First-principles data

greenockite (CdS), potassium on the cadmium site (KCd), with the pure elements as reservoirs
functional: r2SCAN+rVV10 with HSE06 band edges
remark: not converged with the cell's size; not checked against measurements
formation energy with Fermi level in mid gap: 0.71 eV
most stable charge with Fermi level in mid gap: -1 e

corundum (Al2O3), germanium–vacancy defect pair (GeAl–VO), net spin 0 μB at charge +1 and 1 μB at charge 0
functional: DFT (r2SCAN)
remark: this method missed its lab check
transition level above valence band (+1/0): 4.87 eV
transition level below conduction band (+1/0): 2.28 eV

adatom of N on free-standing monolayer ZrNCl (β)
functional: r2SCAN+rVV10
remark: the same atoms are lower as another defect; such values missed their lab check
transition level above valence band (+1/0): -0.17 eV
transition level below conduction band (+1/0): 2.36 eV
transition level relative to the vacuum level (+1/0): -7.12 eV

initially clean Cu(100) surface with Cl at a coverage of 1.0 × 10¹⁴ cm⁻², recoil ejection of Cu from the surface, kick along the outward normal to the Cu atom, which has 8 Cu-Cu and 1 Cu-Cl bonds to the surface and lies 1.67 Å below the highest atom, 1.01 nm² cell at 0 K, one trajectory after a recoil of 5.337 eV
functional: r2SCAN molecular dynamics
magnetic moment within the Cu's atomic spheres (at 14.33 fs): 0.00 μB
magnetic moment within the Cu's atomic spheres (at 26.5 fs): 0.00 μB
magnetic moment within the Cu's atomic spheres (at 42.7 fs): 0.00 μB
magnetic moment within the Cu's atomic spheres (at 60.83 fs): 0.00 μB
magnetic moment within the Cu's atomic spheres (at 82.05 fs): 0.00 μB
magnetic moment within the Cu's atomic spheres (at 107.79 fs): 0.18 μB

ZB ZnS(110) at a coverage of 1 H2S per top-layer Zn (2/3 as H2S*, 1/3 as SH* + H*), band of the S-H stretch of weakly hydrogen-bonded SH bonded to three Zn (2 modes per cell), 1.2 nm² cell
functional: rev-vdW-DF2
harmonic wavenumber (intensity-weighted mean): 2456 cm-1

ordered Hf0.5Zr0.5O2 [P2_1, monoclinic], platinum interstitial defect (Pt_{i}), an ordered alloy
functional: hybrid DFT (HSE06)
distance from the Pt atom to its nearest neighbour, O (charge +4): 1.96 Å
distance from the Pt atom to its nearest neighbour, O (charge +2): 1.95 Å
distance from the Pt atom to its nearest neighbour, O (charge 0): 2.01 Å

the reaction RhH(CO)4* → Rh(CO)4* + H* on Rh(111) precovered with 6.0 CO per nm², 1.01 nm² cell
functional: rev-vdW-DF2
remark: this method missed its lab check on clean surfaces' barriers; the layer rearranges into a higher form than its reference, and a lower one may exist; any barrier to entering the layer is left out
energy of the transition state relative to the gas-phase reactant: -2.99 eV

an O vacancy with 2 N in place of 2 O beside it near the interface of amorphous SiO2 on amorphous InGaZnO4, 1.6 Å into the amorphous SiO2 from interface 1
functional: TASK
remark: one site in one model; includes a wider rearrangement of the stack; the same calculation in HSE06 missed its lab check
transition level above valence band of amorphous InGaZnO4 (+3/+1): 1.04 eV
transition level above valence band of amorphous InGaZnO4 (+1/0): 1.36 eV

clean (110) surface of InP, reaction ZnEt2 → ZnEt* + Et* (dissociative adsorption), 1.47 nm² cell
functional: transition-state theory on r2SCAN+rVV10
remark: this method missed its lab check on barriers
log10 of the rate constant of crossing the barrier in s⁻¹ (from the adsorbed state, 100 °C): 8.1
log10 of the rate constant of crossing the barrier in s⁻¹ (from the adsorbed state, 200 °C): 9.0
log10 of the rate constant of crossing the barrier in s⁻¹ (from the adsorbed state, 300 °C): 9.5
log10 of the rate constant of crossing the barrier in s⁻¹ (from the adsorbed state, 400 °C): 9.9

cubic AsGa [F-43m, cubic], Ga vacancy in the core of a perfect screw dislocation, Burgers vector 1/2⟨110⟩, line along ⟨110⟩, core structure: glide set, reconstructed with a double period, one defect per 16.0 Å of line
functional: DFT (r2SCAN)
remark: this method missed its lab check in Si; may include the metastable core's own relaxation
binding energy to the dislocation (positive if they attract, Fermi level at mid-gap, charge -1 at the core and -2 in the bulk): 1.74 eV
binding energy to the dislocation (positive if they attract, charge +1): 2.03 eV
binding energy to the dislocation (positive if they attract, charge 0): 1.95 eV
binding energy to the dislocation (positive if they attract, charge -1): 1.92 eV
binding energy to the dislocation (positive if they attract, charge -2): 1.34 eV
binding energy to the dislocation (positive if they attract, charge -3): 0.92 eV

product complex of the gas-phase ligand exchange Ru(acac)2(CO)2 + BH3 → RuH(acac)(CO)2 + BH2OC(CH3)(CHC(CH3)(O)), singlet; acac: acetylacetonate
functional: r2SCAN-D4//ωB97X-D3(BJ) (ωB97X-V for some structures)
remark: not checked against measurements
enthalpy at 298 K relative to the separated reactants: -184.8 kJ/mol

O_N substitutional defect at the (10-11) twin boundary in WC-type TaN, substituting on the most compressed N site, one solute atom per 0.90 nm²
functional: DFT (r2SCAN)
remark: not checked against measurements
segregation energy from a substitutional site in bulk TaN (negative if bound): -0.13 eV